DFT results

r2SCAN gives the F-H complex (off-center substitutional F at the Ru site, interstitial H) in ruthenium metal (P6_3/mmc, hexagonal) (96-site supercell, 3.55 Å apart, sharing no host neighbours, F beside 3 Ru, H beside 6 Ru) (remark: not checked against measurements; may include binding to the vacancy beside F; the interaction reaches far, so further shells and periodic images may matter) a binding energy (positive if they attract) of 0.067 eV. transition-state theory with Eckart tunneling on r²SCAN-D4//ωB97X-D3(BJ) predicts that the homogeneous gas-phase protolytic reaction between SiH2ClN(CH3)2 and HCl producing SiHCl2N(CH3)2 and H2 (remark: the same calculation in ωB97M-V missed its lab check on rates) has a log10 of the rate constant in cm³ molecule⁻¹ s⁻¹ (100 °C, high-pressure limit) of -28.5, a log10 of the rate constant in cm³ molecule⁻¹ s⁻¹ (200 °C, high-pressure limit) of -25.2, a log10 of the rate constant in cm³ molecule⁻¹ s⁻¹ (300 °C, high-pressure limit) of -23.1 and a log10 of the rate constant in cm³ molecule⁻¹ s⁻¹ (400 °C, high-pressure limit) of -21.5. RPBE gives a 6-atom Mn cluster on the bare ZrN(100) surface (unreacted with the surface) (remark: the same calculation in r2SCAN+rVV10 missed its lab check; the program warned about an electronic state) an energy of the heaped or upright form less the flat-lying form of -1.11 eV. r²SCAN+rVV10 gives a free-standing (010) film of 6 cation layers cut from polar orthorhombic (Pca21) ZrO2 (polar axis c, with 4 H2O taken up on each face per 27 Å² cell) (remark: not checked against measurements) a change from the bulk in the spacing between cation layers 1 and 2 (counted from the surface, mean of both faces) of -1.7 %, a change from the bulk in the spacing between cation layers 2 and 3 (counted from the surface, mean of both faces) of 0.1 % and a change from the bulk in the spacing between cation layers 3 and 4 (counted from the surface, mean of both faces) of -0.4 %. harmonic transition-state theory on RPBE//rev-vdW-DF2 predicts that the reaction N2H4* → 2 NH2* on Ir(211) precovered with 1.6 (Cp) per nm² (1.82 nm² cell) has a log10 of the forward rate constant in s⁻¹ (200 °C) of 12.9, a log10 of the forward rate constant in s⁻¹ (300 °C) of 13.0, a log10 of the forward rate constant in s⁻¹ (400 °C) of 13.1 and a log10 of the backward rate constant in s⁻¹ (300 °C, per site at unit coverages) of -9.6. RPBE on r²SCAN geometries gives Au_Nb in niobium monocarbide (Fm-3m, cubic) (remark: not checked against measurements; the ideal crystal is unstable in this method) a solution energy (against bulk Au and bulk Nb) of 6.61 eV. HSE06 gives missing O atom with 2 H atoms added, near the boundary of amorphous La2O3 on amorphous HfO2 (0.5 Å into the amorphous HfO2 from interface 1) (remark: one site in one model; the passivant doesn't stay bonded at the defect; its depth differs with its charge) a net spin moment (charge state +4) of 0.00 μB. r²SCAN+rVV10 gives tin(IV) sulfide (P-3m1, trigonal) (1T polytype, in tension along [0001], other stresses relaxed) a stiffness of the softest long-wavelength acoustic wave (at 8.8% tensile strain) of 1.7 GPa. r²SCAN on r²SCAN+rVV10 geometries predicts that a surface O atom (bonded to H and 2 Al, and to Fe of the adsorbate; donating 2 H bonds to O; 0.1 Å above the adsorbate-free surface's top heavy atom) beside the adsorbed product of the step Fe(CO)5 → Fe(CO)4* + CO on α-Al2O3 (0001) (hydroxylated, bridging OH: 15.3 nm⁻²) (coverage 0.73 per nm²) (remark: the product may have lower forms) has a Bader charge of O (ground state) of -1.45 e. harmonic transition-state theory on r²SCAN+rVV10//rev-vdW-DF2 gives the reaction Al(CH3CH(CH2)CH3)2(dmap)* → Al(CH3CH(CH2)CH3)2* + dmap* on Al-terminated Ni2Al3(10-11) (dmap: 1-dimethylamino-2-propoxide) (remark: the same calculation in rev-vdW-DF2 missed its lab check on barriers) a log10 of the forward rate constant in s⁻¹ (200 °C) of 6.3, a log10 of the forward rate constant in s⁻¹ (300 °C) of 7.6, a log10 of the forward rate constant in s⁻¹ (400 °C) of 8.5, a log10 of the backward rate constant in s⁻¹ (300 °C, per site at unit coverages) of 3.3 and a log10 of the reaction probability per collision from the gas (300 °C) of 0.0. DD-PBE0 on HSE06 geometries gives the S_C-B_C complex in 4H-silicon carbide (4H polytype, charge 0, spin 1/2, on the hexagonal site of C and the quasi-cubic site of C, about C1 symmetry, nucleus: C with 4 Si at 1.84 to 1.90 Å, 1.84 Å from the atom with the most spin) (remark: probably depends on the cell's size) a net spin on the atom (in its Voronoi cell) of 0.025 electrons. PBEsol with a finer k-mesh on r²SCAN+rVV10 geometries gives a ferroelectric Pca2_1 Hf0.5Zr0.5O2(001) film sandwiched between Mo(110) electrodes under short-circuit conditions (8 cation planes thick, ordered alloy, bcc Mo strained to fit the film, abrupt single-domain model, polarization counted from cubic fluorite, with 1/2 O added for each outermost cation at its top interface, at the bottom electrode) (remark: the same calculation in r2SCAN+rVV10 missed its lab check; includes any change in the interface's bonding) a change in the electron barrier on polarization switching (pointing away from the electrode minus toward it) of 0.06 eV. rev-vdW-DF2 gives the transition state for diffusion of O into the Rh(111) surface (the most weakly bound atom of an adsorbed layer of 14.2 O atoms/nm² (8 per cell), with the others left on the surface, between its most stable site up to 2.15 Å deep and that 2.15 to 4.3 Å deep) a height of O above the clean surface's top atoms of -1.94 Å, a distance from O to the nearest Rh of 1.85 Å, a distance from O to the nearest other O of the layer of 3.93 Å and a Bader charge of O of -0.80 e. LDA gives a bilayer of α-In2Se3-type Al2Se3 (fourfold side down) on α-In2Se3-type Al2Se3 (fourfold side up) in AcBbA BaAcB stacking (sites lettered from the bottom, anions in capitals) (remark: not checked against measurements) a valence band maximum relative to the vacuum above of -6.630 eV and a conduction band minimum relative to the vacuum above of -5.279 eV. LAK on r²SCAN geometries predicts that In-doped ZnTe (F-43m, 2.8×10²⁰ cm⁻³, 1.56% of Zn sites substituted) (periodic array of neutral dopants, at the undoped r2SCAN+rVV10 lattice, no spin-orbit coupling) (remark: not checked against measurements; one dopant per cell can't show mixed charge states) has a number of free carriers per dopant in the host's bands of 0.00. HSE06 on r²SCAN geometries predicts that an O atom (bonded to 2 In and 2 Zn; 3.68 Å from the defect) at interstitial H (charge -1; as a hydroxyl; nearest metals Ga at 2.3 Å, Zn at 2.5 Å, In at 2.6 Å, In at 2.8 Å and Zn at 2.8 Å) in a-InGaZnO (In:Ga:Zn = 3:1:2) (remark: such values missed their lab check; a learned potential made the glass; it may ionize in a larger cell; metals trap two of the electrons, and in HSE06 such forms are almost never as stable as charge +1) has a quadrupole coupling C_Q of ¹⁷O of 2.38 MHz. r²SCAN+rVV10 predicts that the reaction Se-Se + CH3OH → Se-OCH3 + H-Se of one molecule with one Se-Se bond in amorphous phase of GeSe2 (at one 2.38 Å bond picked for a low transition state, with the attacked Se bonded to 1 Ge and 1 Se, and the leaving Se to 1 Ge and 1 Se at an angle of 96° to the bond, at the transition state) (remark: a learned potential made the glass; a higher saddle may lie on the way) has an imaginary wavenumber with the rest of the glass held still of 143 cm-1, a distance from the attacked Se to the leaving Se of 3.91 Å, a distance from the attacked Se to the molecule's O of 1.93 Å, a distance from the molecule's O to the transferred H of 1.26 Å and a distance from the leaving Se to the transferred H of 1.67 Å. HSE06 predicts that the Zr_Hf-S_O complex in monoclinic hafnia (charge +1, spin 1/2, on the O site with 3 Hf at a mean 2.08 Å, about C1 symmetry, nucleus: O with 1 Zr at 2.06 Å and 2 Hf at 2.10 to 2.15 Å, 3.0 Å from the atom with the most spin) (remark: this charge is never the stable one) has an isotropic ¹⁷O hyperfine coupling a of -6.12 MHz, an axial ¹⁷O hyperfine coupling b (A∥ = a + 2b) of -3.86 MHz, a quadrupole coupling eQVzz/h of ¹⁷O of 1.76 MHz, a field-gradient asymmetry η of 0.55, a net spin on the atom (in its Voronoi cell) of 0.026 electrons and a net s spin on the atom (in its PAW sphere) of 0.001 electrons. r²SCAN with HSE06 band edges predicts that Ru_Zr in zircon (ZrSiO4) (in the growth that favours it most, with chemical potentials relative to the elements of -1.39 eV for Ru and -9.29 eV for Zr) (remark: not checked against measurements) has a formation energy with Fermi level at valence band top (charge +2) of 0.54 eV, a formation energy with Fermi level at valence band top (charge +1) of 1.28 eV, a formation energy with Fermi level at valence band top (charge 0) of 3.07 eV, a formation energy with Fermi level at valence band top (charge -1) of 6.00 eV, a formation energy with Fermi level at valence band top (charge -2) of 10.84 eV and a formation energy with Fermi level at valence band top (charge -3) of 17.15 eV. rev-vdW-DF2 gives an ordered monolayer of the alcohol C4H10O (R-OH → RO* + H*, R = butyl, H* on a surface anion) on bare tetragonal SrTiO3(001), SrO-ended (3.3 molecules per nm², 1 per cell) a number of gauche bonds in the tails of 0 per cell, a mean number of bonds to the surface of 2 per molecule and a mean bond length from the molecule's O to the surface's Sr of 2.57 Å. r²SCAN ΔSCF predicts that the nearest metal to an H on metal at an O vacancy holding one H (charge -1; with two electrons trapped on metals) in a-In-Ga-O (cation ratio In:Ga = 1:5) (remark: not checked against measurements; a learned potential made the glass; without the cell's charged background, about 0.2 eV higher per unit of positive charge; some sites may ionize in a larger cell; some sites include a lasting rearrangement of the glass; most sites are probably less stable than at charge +1) has a core-level Ga 2p binding-energy shift (relative to its element's mean in the defect-free film, mean over 22 sites where that is Ga) of -0.23 eV, a core-level Ga 2p binding-energy shift (relative to its element's mean in the defect-free film, lowest of 22 sites where that is Ga) of -0.98 eV, a core-level Ga 2p binding-energy shift (relative to its element's mean in the defect-free film, highest of 22 sites where that is Ga) of 0.54 eV, a core-level Ga 2p binding-energy shift (relative to its element's mean in the defect-free film, mean over the 11 sites where it's bonded to 3 O and 1 H) of -0.23 eV and a core-level Ga 2p binding-energy shift (relative to its element's mean in the defect-free film, mean over the 10 sites where it's bonded to 4 O and 1 H) of -0.16 eV. HSE06-D3(BJ)//r²SCAN+rVV10 predicts that the reaction Zn* + 2 F* + Hacac(g) → Zn vacancy + ZnF(acac)(g) + HF(g) at a top Zn atom (originally bonded to 5 F) on ZnF2(101) (1.32 nm² cell) (remark: r2SCAN+rVV10 missed its lab check on which materials etch) has an overall reaction energy per atom removed of 2.93 eV. HSE06 predicts that Cd_Ge in rutile germania (P4_2/mnm, tetragonal) (charge -1, spin 1/2, about D2h symmetry, nucleus: Ge with 6 O at 1.83 to 1.93 Å, 2.92 Å from the atom with the most spin, mean of 2 alike) (remark: the isotropic part lacks core polarization) has an isotropic ⁷³Ge hyperfine coupling a of 11.1 MHz and an axial ⁷³Ge hyperfine coupling b (A∥ = a + 2b) of -0.11 MHz. r²SCAN on r²SCAN+rVV10 geometries predicts that a surface F atom (bonded to Ga, and to Si of the adsorbate; 0.1 Å below the adsorbate-free surface's top heavy atom) beside reacted SiMe3Cl (split into C3H9Si (on F) and Cl (on Ga)) on fluorinated β-phase Ga2O3(010) with terminal and bridging F densities of 2.9 and 8.7 per nm² (coverage 0.73 per nm²) (remark: the surface is metastable, as it has a lower form; other products may be lower) has a Bader charge of F (ground state) of -0.85 e and a Bader charge of F (with the core hole, counting its charge) of -0.07 e. LAK with a full core hole on r²SCAN geometries gives an O atom (of a hydroxyl; neighbours Ga at 1.98 Å (which has 4 O), Zn at 2.05 Å (4 O), In at 2.23 Å (6 O); H at 1.023 Å; 1.02 Å from the defect) at interstitial H (charge +1; as a hydroxyl; nearest metals Zn at 2.4 Å, Ga at 2.5 Å, In at 2.6 Å, In at 2.8 Å and In at 2.9 Å) in a-InGaZnO (In:Ga:Zn = 4:1:1) (remark: such values missed their lab check; a learned potential made the glass) a shift of the onset of the O K-edge absorption (relative to the same atom without the defect) of 1.95 eV and a shift of the centroid of the O K-edge absorption (relative to the same atom without the defect) of 1.24 eV. r2SCAN predicts that Na diffusing interstitially in niobium disilicide (P6_222, hexagonal) has a Bader charge of Na (at the transition state) of 0.72 e, a magnetic moment of Na (at the transition state) of 0 μB, a relaxation volume (at the transition state) of 24.9 Å³, a shortest Na-Si distance (at the transition state) of 2.62 Å and a shortest Na-Nb distance (at the transition state) of 2.73 Å. r2SCAN predicts that an extra Rh atom in amorphous Ge2As3Se5 (charge -1, Fermi level at mid-gap, mean over cells' lowest sites) (remark: not checked against measurements; a learned potential made the glass; the guest binds to a flaw of the glass in some cells; the glass settled further in some cells) has a solution energy (against bulk Rh) of -0.19 eV and a solution energy (against a free Rh atom) of -5.60 eV. harmonic transition-state theory on RPBE//rev-vdW-DF2 predicts that the reaction (CH3)3CNH2* → (CH3)3CNH* + H* on Mo(110) precovered with 2.3 acac per nm² (1.75 nm² cell, acac: acetylacetonate) (remark: the layer has a lower arrangement that the search missed; the barrier may be too high, as the path starts above the reactants' lowest state; may be too fast, as any rise to the separated fragments isn't counted; the reactant is unbound in this method, so this means little) has a log10 of the forward rate constant in s⁻¹ (200 °C) of -0.3, a log10 of the forward rate constant in s⁻¹ (300 °C) of 2.1 and a log10 of the forward rate constant in s⁻¹ (400 °C) of 3.7. r²SCAN+rVV10 predicts that a W vacancy near the interface of h-BN on monolayer WSe2 (3.2 Å into the monolayer WSe2 from interface 2, at a site bonded to 6 Se) (remark: one site in one model; one charge is only metastable; includes a wider rearrangement of the stack; the carrier is trapped on other atoms nearby; not converged with the cell's size; the same calculation in HSE06 missed its lab check) has a transition level above valence band of monolayer WSe2 (-2/-3) of 1.72 eV. HSE06 on r²SCAN geometries gives a Zn atom (bonded to 4 O; 3.24 Å from the defect) at an O vacancy holding one H (charge +1; as H on metal; the missing O was bonded to 4 Zn; nearest metals Zn at 2.0 Å, Zn at 2.0 Å, Zn at 2.9 Å, Zn at 2.9 Å and Zn at 3.3 Å) in amorphous In-Ga-Zn oxide (In:Ga:Zn = 1:3:6) (remark: such values missed their lab check; a learned potential made the glass) a quadrupole coupling C_Q of ⁶⁷Zn of 22.2 MHz. HSE06 predicts that the S_Si-Pt_Si complex in silicon (charge -1, spin 1/2, about Cs symmetry, nucleus: Si with 1 Pt at 2.35 Å and 3 Si at 2.35 to 2.37 Å, 2.35 Å from the atom with the most spin, mean of 2 alike) (remark: this charge is never the stable one) has a net spin on the atom (in its Voronoi cell) of 0.145 electrons, a net s spin on the atom (in its PAW sphere) of 0.015 electrons, a net p spin on the atom (in its PAW sphere) of 0.045 electrons and a net d spin on the atom (in its PAW sphere) of 0.002 electrons. PBE0-D3(BJ) on r²SCAN+rVV10 geometries predicts that the reaction Si-O + HF → Si-F + H-O of one molecule with one Si-O bond in amorphous phase of La2Si2O7 (at one 1.61 Å bond picked as typical, with the attacked Si bonded to 4 O, and the leaving O to 1 Si and 3 La at angles of 94°, 96° and 145° to the bond) (remark: barely checked against measurements; a learned potential made the glass; other bonds change too; probably about 0.2 eV too low, to judge by coupled cluster on molecules; the search is unsure in glasses with a metal; the attacked bond doesn't fully break) has a transition-state energy (relative to the free gas and the empty glass) of 0.78 eV.